Computed values

Q: What does HSE06 give for extra F atom at an interstitial site near the amorphous HfO2/amorphous InGaZn4O7 interface (3.3 Å into the amorphous InGaZn4O7 from interface 1, bonded to 1 In + 1 Zn at charge -1) (remark: one site in one model)?
A: The total spin moment in charge state -1 is 0.00 Bohr magnetons, the closest-neighbor bond length of the F atom, to Zn, charge state -1 is 1.994 angstrom and the partial charge of the fluorine atom from intrinsic atomic orbitals, charge state -1 is -0.74 e.

Task: estimate the HSE06 result for oxygen vacancy near the interface of (1-100)-oriented GaN with SiO2 (distance to interface 1 = 2.3 Å, in a-SiO2, Si coordination number 2) (remark: one site in one model).
Answer: total spin moment in charge state 0 0.00 Bohr magnetons and shortest Si–Si internuclear distance across the vacancy with defect charge q = 0 2.47 angstrom

Task: estimate the HSE06 result for Ga on As's site near the interface of Al2O3 on As-terminated GaAs(001) (9.4 Å into the GaAs from interface 2, the lower As-terminated (001) face of GaAs against Al2O3, at a site bonded to 4 Ga) (remark: one site in one model).
Answer: total spin moment in charge state +2 0.00 Bohr magnetons, d(Ga–Ga), shortest bond of the Ga atom, q = +2 2.429 angstrom and partial charge of the gallium atom from intrinsic atomic orbitals, charge state +2 0.10 e

Task: estimate the HSE06 result for defect complex of N_O and H near the interface of amorphous Al2O3 on amorphous InGa3Zn2O8 (at a depth of 2.5 Å in amorphous InGa3Zn2O8 from interface 1) (remark: one site in one model; the passivant doesn't stay bonded at the defect).
Answer: total spin moment in charge state +3 1 Bohr magnetons and max. Hirshfeld spin per atom (N, q = +3) 0.67 Bohr magnetons